r2SCAN+rVV10 predicts that Cl3 Cs1 Zn1 (Pnma, #62) has an average volume per atom of 28.4 Å^3/atom.

r2SCAN gives Bi2O3 (C2/c) a magnetic moment per atom of 0.00 μB/atom.